Simulation summary

[GGA-PBEsol] α-cristobalite SiO2(101) slab bearing 4.9 single silanols (≡Si-OH) per square nanometer of surface, band of the torsion of OH bonded to Si (one mode per cell) at the reacting site after the step O-H* + Si(nPr)(OMe)3 → O-Si(nPr)(OMe)2* + MeOH, 1.6 nm² surface cell (remark: not checked against measurements; the product may have lower forms; rough, from few k-points): infrared intensity (per cell, summed over both in-plane directions) = 89 km/mol
[rev-vdW-DF2] bare Si(100), with buckled dimers (p(2×2)), band of the C-H stretch of CH2 bonded to C and N (the higher in wavenumber of 2 such; 2 modes per cell) at the reacting site after the step Hf(NEtMe)4 → Hf(NEtMe)3* + NEtMe*, 1.2 nm² cell (remark: not checked against measurements; the product may have lower forms): infrared intensity (per cell, field normal to the surface) = 2.3 km/mol
[GGA-PBEsol] β-Si3N4(10-10) with 4.5 NH2 and 4.5 NH per nm², band of the antisymmetric N-H stretch of hydrogen-bonded NH2 bonded to Si (6 modes per cell), 1.3 nm² cell (remark: not checked against measurements): infrared intensity (per cell, field normal to the surface) = 3.3 km/mol